{"formula": "C substituting for Si at the Σ9 (221)[1-10] symmetric tilt grain boundary in fluorite CoSi2", "case": "solute coverage of one atom per 1.27 nm²", "xc": "RPBE", "remark": "not checked against measurements", "segregation energy at the most stable site, relative to a substitutional site in bulk CoSi₂ (negative = favorable segregation) [eV]": -1.10}
{"formula": "orthorhombic (Pca2_1) Hf₀.₅Zr₀.₅O₂(001) ferroelectric capacitor with Mo(110) electrodes at zero bias", "case": "8 cation planes thick, ordered alloy, bcc Mo strained to fit the film, abrupt single-domain model, polarization counted from cubic fluorite, with Al in place of all the outermost cations and 1/2 O removed for each outermost cation at its top interface, polarized toward the top interface, at the interface that the polarization points away from", "xc": "r2SCAN+rVV10", "remark": "not checked against measurements", "interlayer spacing between the last cation layer of the film and the first electrode layer [Å]": 2.77, "corrugation of the electrode plane nearest the film [Å]": 0.28, "Bader charge per unit area of the electrode half nearer the interface [e/nm²]": 2.97, "⟨q_Bader⟩ of the film's outermost O atoms [e]": -1.25, "max. height of film O above the film's terminating cation layer [Å]": 1.46}
{"formula": "the reaction Co(CH2CCH2)(CO)3* → Co(CO)3* + CH2CCH2* on Co(0001)", "xc": "rev-vdW-DF2", "remark": "this method puts whole depositions too far uphill; a ligand is bound by another atom than usual; the program warned about an electronic state", "reaction energy for separately adsorbed reactants and products [eV]": 0.22}
{"formula": "benzaldehyde adsorbed on amorphous Si2N2O with 1.7 NH2, 3.4 OH and 3.4 NH per nm²", "case": "adsorbed without dissociation, 0.85/nm²", "xc": "ωB97M-V//r2SCAN+rVV10", "remark": "not checked against measurements; one small patch, and a learned potential made the glass; the surface is metastable, as it has a lower form", "E_ads (negative for stable adsorption) [eV]": -0.93}
{"formula": "tetragonal P42/nmc Hf₀.₅Zr₀.₅O₂ with Si substituting 6.25% of the cations", "case": "in-plane cell vectors of the polar phase's (001) plane scaled by +1% biaxial strain, own orientation of lowest energy, one special quasi-random Hf₁₅Zr₁₅Si₂O₆₄ cell", "xc": "r2SCAN+rVV10", "remark": "the tetragonal cell is distorted, and is tetragonal only on average", "Bader charge of Si (average) [e]": 3.31, "Bader charge of Hf (average) [e]": 2.73, "Bader charge of Zr (average) [e]": 2.69, "Bader charge of O (average) [e]": -1.37}
{"formula": "Mo₃Al", "sg": "Pm3̄n, cubic", "case": "neutral V_Al, with pure aluminum as the reservoir for the removed atom", "xc": "PBEsol on rescaled r2SCAN geometries", "remark": "not checked against measurements", "formation energy [eV]": 3.75}
{"formula": "Pt", "sg": "Fm-3m", "case": "B trapped at a vacancy, B next to 5 Pt, including the vacancy's formation, B taken from B2H6 with release of H2", "xc": "r2SCAN+rVV10 on rescaled r2SCAN geometries", "remark": "not checked against measurements; run without spin, though r2SCAN would give the crystal moments", "dissolution energy neglecting zero-point vibrations [eV]": 0.25, "ΔE_sol (with r2SCAN ZPE correction) [eV]": -0.08}
{"formula": "am-InGaZnO₄", "case": "Zn atom (with a share of the trapped electrons; neighbours O at 1.98, 1.99 and 2.17 Å; nearest metal In at 2.57 Å; 1.68 Å from the defect) at an O vacancy (charge 0; the missing O was bonded to 3 In and 1 Zn; nearest metals In at 1.7 Å, Zn at 1.7 Å, In at 2.3 Å, In at 2.6 Å and Ga at 3.6 Å)", "xc": "DFT-r2SCAN", "remark": "a learned potential made the glass", "change in s-orbital occupation in the atomic sphere relative to the same atom in the defect-free structure": 0.08}
{"formula": "gaseous TiF(NMe2)", "case": "name: (dimethylamido)fluorotitanium", "xc": "PBE0-D3(BJ)//ωB97X-D3(BJ)", "remark": "not checked against measurements", "vertical ionization potential [eV]": 6.67, "adiabatic IP [eV]": 6.52, "electron affinity at the fixed neutral geometry [eV]": 0.40, "electron affinity (adiabatic) [eV]": 0.47, "vertical detachment energy (VDE) of the anion [eV]": 0.52}
{"formula": "amorphous In-Ga-Zn oxide (In:Ga:Zn = 10:1:1)", "case": "O atom (bonded to 2 Ga and 1 Zn; 3.27 Å from the defect) at an O vacancy holding one H (charge +1; as H on metal; the missing O was bonded to 2 In, 1 Ga and 1 Zn; nearest metals In at 2.1 Å, Zn at 2.2 Å, In at 2.2 Å, Ga at 2.4 Å and In at 3.6 Å)", "xc": "HSE06 on r2SCAN geometries", "remark": "such values missed their lab check; a learned potential made the glass", "¹⁷O quadrupolar coupling constant C_Q [MHz]": 4.56}
{"formula": "Si(110):H (1 H per top Si)", "case": "etch step (*Si)(*SiH)2SiF + HF(g) + H2O(g) → (*SiH)2SiF2 + *SiH + H2O(g) (HF breaking the Si-Si back bond, with H2O as the proton's relay), 1.25 nm² surface cell", "xc": "HSE06-D3(BJ)//r2SCAN+rVV10 with a CCSD(T) cluster correction", "remark": "not checked against measurements", "coadsorption energy E_coads of both reactant molecules (negative = bound) [eV]": -0.69, "relative energy of the separated products (separated reactants = 0) [eV]": -0.94, "E(adsorbed products) − E(separated reactants) [eV]": -1.14, "desorption energy E_des of the volatile product [eV]": 0.20}
{"formula": "Ru(PF3)4 adsorbed on Ru(0001) precovered with 3.8 N per nm²", "case": "1.59 nm² cell", "xc": "rev-vdW-DF2", "remark": "this method missed its lab check on clean surfaces; an adsorbed state may be short-lived", "reaction energy to form it from solid ruthenium and gaseous HF, PH₃ and H₂ [eV]": -8.99, "weakening of adsorption relative to the clean surface (positive if weaker) [eV]": 0.47}
{"formula": "Ir(111)-(2×2) with 0.25 ML of O in fcc sites", "case": "surface Ir atom (bonded to O and 9 Ir, and to Zn of the adsorbate; 1.2 Å below the adsorbate-free surface's top heavy atom; one of 3 alike) beside reacted ZnMe2 (split into CH3Zn (on Ir) and CH3 (on Ir)), surface concentration Γ = 0.98 nm⁻²", "xc": "r2SCAN+rVV10", "remark": "other products may be lower", "d_Ir-O [Å]": 2.05, "shortest Ir–Ir bond [Å]": 2.65, "longest Ir–Ir bond [Å]": 2.81, "Ir–Zn bond length to the adsorbate [Å]": 2.65}
{"formula": "interstitial O in amorphous Ga-Zn oxide (Ga:Zn = 1:2)", "case": "at a site where it rests at charge 0 as a peroxide ion, with O bonded to Zn at 1.97 Å, Zn at 2.04 Å, Zn at 2.20 Å, and O bonded to Zn at 2.01 Å, Ga at 2.20 Å, Zn at 2.50 Å, Fermi level at the conduction band minimum, against ½O2", "xc": "DD-PBE0", "remark": "a learned potential made the glass; not checked against measurements, and a related check on crystals missed; one site in one model; includes a lasting rearrangement of the glass", "E_f (q = -2) [eV]": -2.42}
{"formula": "a Si dangling bond (backed by two Si and one O) near the interface of SiO2 on Si(001)", "case": "1.2 Å into the Si from interface 1, total charge 0, reaction: Si• + H2O → Si-OH + H", "xc": "r2SCAN + harmonic transition-state theory", "remark": "one path at one site in one model; the released atom ends up bonded, not free; an end point may not be fully relaxed; more than one step, with one saddle converged; only H's modes are counted; no tunnelling; not checked against measurements", "kinetic isotope effect on the reverse rate constant, k_H/k_D, at 125 °C": 2.5, "kinetic isotope effect on the reverse rate constant, k_H/k_D, at 400 °C": 1.8}
{"formula": "OH/H₂O-terminated AlN(0001) (3:1 ratio, all topmost Al sites occupied)", "case": "etch step *Al + *OH + HF(g) + HF(g) → *Al-F + HF(g) + H2O(g) (HF turning OH into H2O, with a second HF as the proton's relay), 1.00 nm² surface cell", "xc": "HSE06-D3(BJ)//r2SCAN+rVV10", "remark": "one edge is a state of the slab's back; the polar slab has an unscreened field; the surface is metastable, as it has a lower form", "theoretical electronic gap of the starting thin slab model, counting surface states [eV]": 4.02, "vacuum-referenced highest occupied eigenvalue of the slab prior to the step [eV]": -7.55, "E_LUMO − E_vac of the slab before reaction [eV]": -3.53}
{"formula": "anatase-type TiO₂ with a clean exposed (101) plane", "case": "ordered monolayer of the alcohol C8H18O (R-OH → RO* + H*, R = octyl, H* on a surface anion), packing density 3.45 molecules/nm², 2 per supercell", "xc": "BEEF-vdW on rev-vdW-DF2 geometries", "remark": "this kind of calculation missed its lab check; such changes were mostly too negative; protons moved, so the layer isn't quite the equation's product", "surface-dipole contribution to the work function change on coating (vacuum-level step, no band bending) [eV]": -1.43}
{"formula": "aqueous conversion of [WO2(C2H5O2)(OH)(H2O)] (distorted octahedral, singlet, ligand bound by 1 alcohol O and 1 alcohol OH, protonated at coordinated alcohol O) to [WO2(C2H5O2)(OH)] (trigonal bipyramidal, singlet, ligand bound by 1 alcohol O and 1 alcohol OH, protonated at coordinated alcohol O)", "case": "balanced by liquid water; ligand, in any protonation state: ethylene glycol", "xc": "PBE0-D3(BJ)/SMD//B3LYP-D4 with no outer waters", "remark": "not checked against measurements", "standard Gibbs free energy change at 25 °C [kJ mol⁻¹]": 4.6}
{"formula": "gaseous TiF(NH3)⁻", "case": "triplet, anion of: amminefluorotitanium", "xc": "ωB97X-D3(BJ)", "Ti partial atomic charge (Hirshfeld) [e]": -0.46, "F partial atomic charge (Hirshfeld) [e]": -0.39, "net Hirshfeld charge on coordinated NH₃ [e]": -0.15, "spin population (Hirshfeld) of the titanium atom": 2.19, "spin population (Hirshfeld) of the fluorine atom": 0.02, "ammine ligand spin population (Hirshfeld)": -0.21}
{"formula": "C15 Laves phase TaV₂", "case": "crystal structure from r2SCAN", "xc": "r2SCAN with spin–orbit coupling", "v_F (Fermi-surface average) [×10⁵ m/s]": 2.12}
{"formula": "H₂O adsorbed on the Mo/N-terminated (001) surface of β-Mo₂N", "xc": "optB88-vdW//rev-vdW-DF2", "remark": "the same calculation in rev-vdW-DF2 missed its lab check on binding energies", "Gibbs adsorption energy within the harmonic approximation at 200 °C and 10 Pa [eV]": 0.26, "Gibbs adsorption energy within the harmonic approximation at 300 °C and 10 Pa [eV]": 0.48, "Gibbs adsorption energy within the harmonic approximation at 400 °C and 10 Pa [eV]": 0.69}
{"formula": "tetragonal HfO₂ (P42/nmc) whose cation sites are 6.25% Al and 3.12% Ce and whose O sites are 1.56% vacant for charge compensation", "case": "stress-free, Hf₂₉Al₂CeO₆₃ SQS supercell, one configuration", "xc": "r2SCAN+rVV10", "remark": "this method missed its lab check; the tetragonal cell is distorted, and is tetragonal only on average", "mean static dielectric constant at fixed strain": 29.3, "minimum principal static dielectric constant (clamped, constant strain)": 19.9, "middle principal static relative permittivity at fixed strain": 31.5, "highest principal component of the static clamped-strain permittivity": 36.3}
{"formula": "Al₂O₃ on In₀.₅Ga₀.₅As(001) with cation termination", "case": "Al atom (bonded to 3 O at 1.79 to 1.86 Å and 1 Al at 2.69 Å; 1.6 Å from the defect's centre; 5.4 Å into the amorphous Al2O3 from the interface) at an O vacancy (charge 0; 5.8 Å into the amorphous Al2O3 from the interface) in a stack", "xc": "DFT-HSE06", "remark": "one small model of the interface; the alloy is an ordered stand-in", "IAO partial charge on Al in the ground state [e]": 0.92}
{"formula": "anatase TiO2 with 1 Al for Ti and 1 Cl for O in 16 formula units", "case": "lowest arrangement found, stress-free, space group P1, the ideal anatase cell's axes a ≤ b", "xc": "DFT (LDA)", "remark": "the same calculation in r2SCAN+rVV10 missed its lab check; the cell is polar, so this may be a frozen ferroelectric's response", "ω_soft (E ∥ a) [1/cm]": 267, "soft-mode frequency along the b axis [1/cm]": 63, "ω_soft (E ∥ c) [1/cm]": 343, "proportion of the ionic dielectric response along a arising from the soft phonon": 0.21, "fractional soft-mode contribution to ε_ion along b": 0.18, "relative contribution of the soft mode to the lattice dielectric constant along c": 0.13}